PET-OMat-S (machine-learned potential) gives LiSc (P4/mmm, no. 123) an energy relative to the P4/nmm order with 17% unlike pairs of 55.66 meV/atom.